Simulation summary

Compound, Space group, System, Theory, Remark, Result
wurtzite GaN, P63mc, "Be on Ga's site next to P on N's site, charge -1, atom: Be with 3 N at 1.78 to 1.79 Å and 1 P at 2.08 Å, part of the defect", r2SCAN ΔSCF, "such values missed their lab check, which had only other elements", Be 1s BE shift referenced to the beryllium-on-gallium defect with charge -1 -0.56 eV
4H-SiC, "P6_3mc, hexagonal", "defect pair of beryllium replacing silicon and phosphorus replacing silicon, 4H polytype, charge -1, on the Si site with 4 C at 1.88 to 1.89 Å and the Si site with 4 C at 1.89 to 1.90 Å, atom: Be with 4 C at 1.87 to 1.97 Å, part of the defect", r2SCAN ΔSCF, "such values missed their lab check, which had only other elements", Be 1s BE shift referenced to the beryllium-on-silicon defect with charge -2 0.49 eV